Computed values

amorphous GaZnO_x (Ga/Zn = 1/2), O atom (neighbours Ga at 1.89 Å (which has 4 O), Zn at 1.91 Å (3 O), Zn at 2.08 Å (4 O), Zn at 2.11 Å (4 O); 2.95 Å from the defect) at an O vacancy holding one H (charge +1; as H on metal; the missing O was bonded to 1 Ga and 2 Zn; nearest metals Ga at 1.8 Å, Zn at 1.9 Å, Zn at 2.6 Å, Zn at 3.4 Å and Ga at 3.4 Å) / r²SCAN (remark: not checked against measurements; a learned potential made the glass; without the cell's charged background, about 0.2 eV higher per unit of positive charge; with the core hole its sign may differ) / initial-state O 1s core-level binding energy shift relative to the O average in the defect-free film: 0.67 eV / initial-state oxygen 1s core-electron binding energy minus that of the same atom without the defect: 0.27 eV
the reaction RhCl(CO)2* → Rh(CO)2* + Cl* on Rh(211) precovered with 7.5 O per nm², 1.07 nm² cell / RPBE//rev-vdW-DF2 (remark: the barrier may be too high, as the path starts above the reactants' lowest state; the layer rearranges into a higher form than its reference, and a lower one may exist) / saddle-point energy with respect to the gaseous reactant: -0.80 eV
Si-Si bond breaking in SiF2-Si by H2O with H3PO4 assistance, edge site, ten-atom Si cage with H termination, (100)-face cluster model, aqueous, extra explicit waters: 3, etchant: 1 M, mechanism: associative / ωB97M-V/C-PCM//B3LYP-D4 (remark: this method missed its lab check) / free energy of the pre-reaction complex with respect to the isolated reactants at 25 °C: 29.7 kJ mol⁻¹ / Gibbs free energy of the first transition state (Si-O bond formation and 2 H transfers) relative to the separated reactants at 25 °C: 77.4 kJ mol⁻¹ / relative Gibbs energy of the intermediate adduct (25 °C, separated reactants taken as zero): 51.3 kJ mol⁻¹ / G_rel of TS2 (Si–Si scission + 2 H transfers, 25 °C, zero at isolated reactants): 98.2 kJ mol⁻¹ / ΔG(separated reactants → product complex) at 25 °C: -68.0 kJ mol⁻¹
wurtzite GaN (P63mc), Be on Ga's site next to F on N's site, charge -1, C1 but nearly Cs symmetry, local vibrational mode: the 3rd highest of 4, in a phonon gap / r²SCAN (remark: its lab check passed, but had no case like this) / ω_harm: 467 cm-1 / harmonic vibrational frequency with one ¹⁴N atom 1.83 Å from the defect's Be replaced by ¹⁵N: 463 cm-1